We ran DFT (r2SCAN) on V5Mo5Cr2 [C2/m] and found that its 3d orbital population per V atom (occupied states) is 3.9, its centroid of the occupied V 3d PDOS (E$_{F}$ = 0) is -1.62 eV, its 4d orbital population per Mo atom (occupied states) is 5.3, its centroid of the occupied Mo 4d PDOS (E$_{F}$ = 0) is -2.51 eV, its 3d orbital population per Cr atom (occupied states) is 5.2 and its centroid of the occupied Cr 3d PDOS (E$_{F}$ = 0) is -1.66 eV.
When CaMn2As2 [P-3m1] is calculated with DFT (r2SCAN), the largest sphere-integrated spin magnetisation is 4.05 μ_B.
We ran r2SCAN+U on CaMn(CO3)2 [R-3] and found that its magnitude of the Mn quadrupole coupling constant is 7.29 MHz, its highest Mn NQR frequency is 2.19 MHz, its main component V$_{zz}$ of the EFG tensor at C is 3.00 ×10²¹ V/m², its carbon electric field gradient (EFG) asymmetry parameter is 0.00, its main component V$_{zz}$ of the EFG tensor at O is 12.3 ×10²¹ V/m² and its oxygen electric field gradient (EFG) asymmetry parameter is 0.94.
When CuAu4ZnAl2 [R-3m] is calculated with DFT (r2SCAN), the 3p orbital population per Al atom (occupied states) is 2.8 and the centroid of the occupied Al 3p PDOS (E$_{F}$ = 0) is -4.56 eV.
When C$_{14}$H$_{42}$CdN$_{4}$O$_{16}$ [C2] is calculated with r2SCAN+rVV10, the slope of E$_{g}$ versus pressure is 71.4 meV/GPa, the theoretical change in band gap per unit volumetric strain is -1.31 eV, the theoretical hydrostatic deformation potential of the lowest direct gap (dE/d ln V) is -1.15 eV and the B is 18.3 GPa.
When the calcium magnesium manganese fluoride CaMgMnF$_{6}$ [P-31c] is calculated with r2SCAN+U, the electron density-of-states effective mass is 0.57 m_0, the CB effective density of states at 300 K is 1.1e+19 per cm³, the splitting between the lowest CB and the next like-spin CB is 1.06 eV and the energy offset ΔE to the next same-spin valence band is 0.00 eV.
We ran DFT (r2SCAN) on the hafnium zinc germanide Hf$_{2}$ZnGe$_{2}$ [C2/m] and found that its E$_{form}$ is -0.51 eV per atom.
We ran r2SCAN shifted to the HSE06 gap on SrPtF6 [R-3m] and found that its n$_{⊥c}$ (λ = 589 nm) is 1.66 and its index of refraction along c at a wavelength of 589 nm is 1.75.
When TaTe$_{2}$Br$_{6}$ [P-1] is calculated with r2SCAN+rVV10, the distance to the convex hull is 11 meV atom⁻¹, the E$_{coh}$ is 3.22 eV per atom, the density ρ is 5.19 g/cm^3 and the formation energy with SOC is -0.750 eV per atom.
When the Ba-Ir-Ag compound Ba$_{4}$IrAg [C2/c] is calculated with DFT (r2SCAN), the theoretical band gap including spin-orbit coupling is 0.00 eV.
We ran hybrid DFT (HSE06) on BiOF [Pbcm] and found that its theoretical smallest valence-to-conduction band separation at the same k-point is 4.41 eV, its theoretical band gap including spin-orbit coupling is 3.95 eV and its theoretical smallest direct gap including spin–orbit coupling (SOC) is 3.95 eV. Experiment gives BiOF (P4/nmm) a band gap of 3.64 eV and a band gap of 3.6 eV (direct).
When the Hf-Au-Zn compound Hf$_{2}$AuZn [P4/mmm] is calculated with DFT (r2SCAN), the Im ε$_{inter}$ at ħω = 0.5 eV is 56, the Im ε$_{inter}$ at ħω = 0.75 eV is 43, the Im ε$_{inter}$ at ħω = 1 eV is 28, the Im ε$_{inter}$ at ħω = 1.25 eV is 19, the Im ε$_{inter}$ at ħω = 1.5 eV is 14 and the Im ε$_{inter}$ at ħω = 2 eV is 11.
We ran r2SCAN shifted to the HSE06 gap on BaIn(BO3)F2 [P63/m] and found that its n$_{⊥c}$ (λ = 589 nm) is 1.73 and its index of refraction along c at a wavelength of 589 nm is 1.67.
We ran DFT (r2SCAN) on the vanadium molybdenum arsenide VMoAs$_{2}$ [Pmc2$_{1}$] and found that its density of states at the Fermi level is 0.37 per eV per atom.
We ran r2SCAN+U on the potassium iron neptunium oxide K$_{2}$FeNpO$_{6}$ [Fm-3m] and found that its electron density-of-states effective mass is 40 m_0, its CB effective density of states at 300 K is 6.4e+21 per cm³, its splitting between the lowest CB and the next like-spin CB is 0.09 eV, its effective hole mass is 2.1 m_0, its hole density-of-states effective mass is 6.7 m_0 and its N$_{v}$ at 300 K is 4.4e+20 per cm³.
We ran r2SCAN+U on the barium cadmium plutonium oxide BaCdPuO$_{5}$ [C2/c] and found that its ⟨q$_{Bader}$⟩(Ba) is 1.63 e, its ⟨q$_{Bader}$⟩(Cd) is 1.29 e, its ⟨q$_{Bader}$⟩(Pu) is 2.69 e and its ⟨q$_{Bader}$⟩(O) is -1.12 e.
We ran DFT (r2SCAN) on the Sc-Ti-Al compound Sc$_{2}$TiAl [P4/mmm] and found that its scandium 3d density of states at the Fermi energy per eV per scandium atom is 0.66, its titanium 3d density of states at the Fermi energy per eV per titanium atom is 0.65 and its aluminum 3p density of states at the Fermi energy per eV per aluminum atom is 0.23.
We ran r2SCAN+U on EuFeP$_{2}$O$_{7}$ [P-1] and found that its theoretical bandgap is 0.37 eV.
When the Mg-Ag-Au compound Mg$_{2}$Ag$_{2}$Au$_{3}$ [C2/m] is calculated with DFT (r2SCAN), the 4d orbital population per Ag atom (occupied states) is 9.9, the centroid of the occupied Ag 4d PDOS (E$_{F}$ = 0) is -5.03 eV, the 5d orbital population per Au atom (occupied states) is 9.8 and the centroid of the occupied Au 5d PDOS (E$_{F}$ = 0) is -4.76 eV.
We ran r2SCAN+U on CuNiF4 [Pc] and found that its stiffness matrix element C$_{11}$ is 174 GPa, its stiffness matrix element C$_{12}$ is 85.5 GPa, its stiffness matrix element C$_{13}$ is 85.8 GPa, its stiffness matrix element C$_{22}$ is 116 GPa, its stiffness matrix element C$_{23}$ is 81.0 GPa and its stiffness matrix element C$_{33}$ is 135 GPa.
We ran r2SCAN shifted to the HSE06 gap on the barium ruthenium iridium oxide BaRuIrO$_{6}$ [P312] and found that its theoretical absorption edge offset above E$_{g}$ is 0.24 eV, its direct-transition absorption onset at α = 10 × 10⁴ cm⁻¹ is 2.11 eV, its α$_{dir}$(589 nm) is 9.4 per μm and its ideal solar conversion efficiency of a 0.5 micron thick PV cell without phonon-assisted absorption is 21.1 %.
When the La-Pt-Ga compound La$_{3}$Pt$_{2}$Ga$_{3}$ [Cmcm] is calculated with DFT (r2SCAN), the density of states at the Fermi level is 0.66 per eV per atom.
We ran hybrid DFT (HSE06) on quadruple perovskite PrCu3Mn4O12 [Im-3] (remark: 4f moments left out) and found that its largest absolute integrated magnetization in any Mn atomic sphere is 2.92 μ_B and its largest absolute integrated magnetization in any Cu atomic sphere is 0.73 μ_B.
We ran r2SCAN+rVV10 on Er2OBr3 [C2/m] and found that its E$_{form}$ is -2.60 eV per atom.